- tetragonal ordered PbHf0.5Ti0.5O3 (P4/mmm): DFT (LDA) unit-cell parameter a 4.004 Å, lattice parameter c 7.924 Å, calculated density 9.629 g/cm³, mean NN distance 2.121 Å